Simulation summary

compound & symmetry & case & method & remark & result \\
\hline
(010) LaSeO$_{3}$F surface & #11 & 11.1 Å thick & HSE12s & doubtful: the cells may differ in a second way, such as a distortion that only some of them made, so their differences needn't come from the stated change & theoretical E$_{gap}$ 5.66 eV \\
ordered Mg$_{0.5}$Zn$_{0.5}$GaAlO$_{4}$ & #44 & - & SevenNet-0 (machine-learned potential) & - & θ$_{D}$^el 614.0 K \\
magnesium aluminate & #63 & Co substitutional on Mg, site fraction 1/6 & HSE06 & - & cell parameter a 2.771 angstrom; lattice parameter b 9.166 angstrom; lattice parameter c 9.375 angstrom; mean distance between the dopant and its 6 nearest neighbours 2.140 angstrom; atomic volume change ΔΩ/Ω$_{0}$ 0.206 % \\
(100) TiTa$_{2}$W$_{2}$Mo$_{4}$ surface & #12 & 12.8 Å thick & vdW-DF3-opt2 & - & WF 4.52 eV \\
Au2CuSn3 & P21/m & - & r2SCAN & - & DOS near E$_{F}$ (about ±0.4 eV) 0.346 states/eV per atom \\
ordered Mg$_{0.375}$Cd$_{0.25}$Zn$_{0.375}$O & #8 & - & GW (G₀W₀@r2SCAN) & - & theoretical maximum gap around the Fermi energy 1.915 eV; theoretical gap between the highest occupied and lowest unoccupied levels 1.915 eV \\
Ga3Al3N5Sb & P3m1 & O substituting for N (site 1 of 5), 20% O & r2SCAN+rVV10 & - & DOS near E$_{F}$ (about ±0.4 eV) 0.086 states/eV per atom \\
Zr6NO2 & Pnnm & - & MACE-MPA-0 (machine-learned potential) & - & cell volume per atom 16.1 Å³/atom \\
(100) Ag$_{2}$Cu$_{3}$ surface & #123 & 9.8 Å thick & PBEsol & - & DOS near E$_{F}$ (about ±0.2 eV) 0.308 states/eV per atom \\
ordered Ge$_{0.75}$Si$_{0.25}$C & #6 & Sn substitutional on Si, site fraction 1/4 & PET-OMAD-S (machine-learned potential) & - & ΔE$_{sub}$ 0.88 eV \\
(10$\bar{1}$0) Mg$_{3}$La$_{3}$Pt$_{2}$Pd surface & #189 & 19.8 Å thick & HSEsol & doubtful: it includes the strain energy of another functional's geometry & specific surface energy 1.11 J m-2 \\
Sc3Pd2AlGa3 & P-6 & - & HSE06 & - & theoretical E$_{gap}$ 0.00 eV \\
TiNb$_{2}$TaC$_{4}$ & #123 & neutral C vacancy defect (next to 4 Nb and 2 Ta), 32-atom simulation cell & r2SCAN & - & mean radial displacement of the defect's first coordination shell (positive outward) 0.108 angstrom; largest displacement of a host atom 0.117 angstrom \\
W3Mo3Cr2N8 & P3m1 & - & PBEsol & - & bulk modulus B$_{0}$ 383 GPa \\
Cd3Zn2SeTe4 & Imm2 & (010) surface, 4.4 Å film & PBEsol & - & electron affinity χ 3.71 eV \\
(10$\bar{1}$0) Ni$_{6}$Zn$_{2}$Ge surface & #189 & 17.6 Å thick & PBEsol & - & specific surface energy 2.01 J m-2 \\
(100) K$_{2}$NaSbO$_{4}$ surface & #82 & 9.2 Å thick & HSE06 & - & electron affinity χ 2.87 eV \\
(110) Ca$_{2}$NbN$_{3}$ surface & #15 & 10.8 Å thick & vdW-DF3-opt2 & - & ionization potential (IP) 2.84 eV \\
ilmenite-type CoMnO$_{3}$ & - & - & Hartree-Fock & - & maximum site-projected spin moment 3.096 Bohr magnetons \\
(001) lithium tungstate-IV surface & - & 12.5 Å thick & r2SCAN+D3(BJ) & - & ionization potential (IP) 7.53 eV \\
NiAs-type aluminum phosphide & #194 & Cu substitutional on Al, site fraction 1/18 & r2SCAN & - & DOS near E$_{F}$ (about ±0.4 eV) 0.209 states/eV per atom \\
(110) Zr$_{2}$AuAg surface & #99 & 4.9 Å thick & r2SCAN+SOC & - & DOS near E$_{F}$ (about ±0.2 eV) 1.036 states/eV per atom \\
(11$\bar{2}$0) Ca$_{2}$RhAl surface & #160 & 4.2 Å thick & r2SCAN & - & specific surface energy 0.75 J m-2 \\
ordered Si$_{0.75}$Ge$_{0.25}$O$_{2}$ & #81 & - & HSE06 & - & lowest photon energy hν with α ≥ 10 μm⁻¹ 8.583 eV; power reflection coefficient at 589 nm 3.334 %; n(589 nm) 1.447; optical constant k at λ = 589 nm 0.000; n(193 nm) 1.547; optical constant k at λ = 193 nm 0.000 \\